{"formula": "AgN₂Br", "sg": "Amm2", "xc": "r²SCAN+rVV10", "nearest neighbours (N–N) [Å]": 1.10, "nearest neighbours (Ag–Br) [Å]": 2.60}
{"formula": "Na₂GeOS₂", "sg": "Cmc2₁", "xc": "DFT-r2SCAN", "hole mass (along a) [m_e]": 1.3, "hole mass (along c) [m_e]": 2.4, "hole mass (along b) [m_e]": 2.8}
{"formula": "PaPdP₂", "sg": "I4/mmm", "xc": "DFT-r2SCAN", "mean Bader basin volume (Pa) [Å³]": 18.4, "mean Bader basin volume (Pd) [Å³]": 15.6, "mean Bader basin volume (P) [Å³]": 18.1}
{"formula": "TiMnP", "sg": "Pnma", "xc": "DFT-r2SCAN", "states at the Fermi level per eV per atom of its element (Ti 3d)": 0.30, "states at the Fermi level per eV per atom of its element (Mn 3d)": 0.27, "states at the Fermi level per eV per atom of its element (P 3p)": 0.026}
{"formula": "YPt₂In₃", "sg": "P6/mmm", "xc": "DFT-r2SCAN", "formation energy [eV/atom]": -0.64}
{"formula": "Y2Rh5Zn2Sb", "sg": "P4/mbm", "xc": "DFT-r2SCAN", "states at Fermi level with spin-orbit coupling [per eV per atom]": 0.42}
{"formula": "Al₂SnS₄", "sg": "Cccm", "xc": "DFT-r2SCAN", "electron density of states mass [m_e]": 1.2, "effective density of conduction states at 300 K [per cm³]": 3.3e+19, "distance to the next conduction band [eV]": 0.19, "hole mass [m_e]": 0.52, "hole density of states mass [m_e]": 0.55, "effective density of valence states at 300 K [per cm³]": 1e+19}
{"formula": "YHf₂Ru₃", "sg": "P4/mmm", "xc": "DFT-r2SCAN", "absorption of a small sphere in water (400 to 700 nm) [μm²/μm³]": 13, "absorption of a small sphere in water (700 to 1350 nm) [μm²/μm³]": 5.6}
{"formula": "CuTa₂O₆", "sg": "P-1", "xc": "DFT-r2SCAN", "calculated least direct gap slope with log volume [eV]": -0.28, "log moment slope with log volume": -0.03, "hydrostatic bulk modulus [GPa]": 96.3}
{"formula": "BaAgAsS₄", "sg": "I-4", "xc": "r²SCAN+rVV10", "nearest neighbours (As–S) [Å]": 2.18, "nearest neighbours (Ag–S) [Å]": 2.50, "nearest neighbours (Ba–S) [Å]": 3.13}
{"formula": "Rb₃Ac₂BiSe₆", "sg": "C2/m", "xc": "r²SCAN+rVV10", "mean Bader basin volume (Rb) [Å³]": 29.3, "mean Bader basin volume (Bi) [Å³]": 24.8, "mean Bader basin volume (Ac) [Å³]": 26.1, "mean Bader basin volume (Se) [Å³]": 41.4}
{"formula": "Ca₂Ir₄AlGe₃", "sg": "P-4m2", "case": "193Ir Mössbauer effect", "xc": "DFT-r2SCAN", "mean isomer shift against Ir metal [mm/s]": 0.37}
{"formula": "Heusler Ru₂TiSn", "sg": "Fm-3m", "xc": "r²SCAN+SOC", "valence split off energy [eV]": 0.003, "valence spin splitting [meV]": 0.00, "valence spin splitting coefficient α [eV Å]": 0.00, "conduction spin splitting [meV]": 0.00, "conduction spin splitting coefficient α [eV Å]": 0.00}
{"formula": "Ba2Sr6Au", "sg": "Fm-3m", "xc": "DFT-r2SCAN", "magnetisation [T]": 0.006}
{"formula": "VNi₁₄Al", "sg": "P4/mmm", "xc": "DFT-r2SCAN", "states at the Fermi level per eV per atom of its element (V 3d)": 0.80, "states at the Fermi level per eV per atom of its element (Ni 3d)": 1.10, "states at the Fermi level per eV per atom of its element (Al 3p)": 0.19}
{"formula": "TiCo₂Zn", "sg": "P4/mmm", "xc": "DFT-r2SCAN", "mean spins with what they induce (Co) [μB]": 0.69}